Calculations on the (100) surface of HgZn4Te5 (space group Imm2) (6.5 Å film) with DFT-HSE06 yield a calculated bandgap energy of 2.3 eV.
Calculations on Ba₂CaCdTi₂Se₈ (space group Pm) with DFT (LDA) yield a calculated bandgap energy of 1.0 eV.
With DFT-HSE06, we obtain for a SrY₃In₂(110) slab (space group Pmc2₁) (4.7 Å thin film) a calculated bandgap energy of 0.0 eV.
Calculations on a slab cut parallel to the (001) plane of MoSi₂ (slab thickness of about 8 Å) with DFT-r2SCAN yield a calculated bandgap energy of 0.0 eV.
Calculations on Cu2HgSiSe2Te2 (space group Fmm2) with HISS yield a calculated bandgap energy of 1.0 eV.
Calculations on a TiRhCoZn(110) slab (space group F4̄3m) (4.2 Å thin film) with OFR2 yield a calculated bandgap energy of 0.0 eV.
Calculations on a slab cut parallel to the (111) plane of Ti₃Ga (≈9 Å thick, Ga → Au substitution at the outermost Ga sites) with DFT (LDA) yield a calculated bandgap energy of 0.0 eV.
With DFT-HSE06, we obtain for a slab cut parallel to the (101̄0) plane of CaMgAu₂ (around 9 Å in thickness, indices relative to the ordered structure's axes) a calculated bandgap energy of 0.0 eV.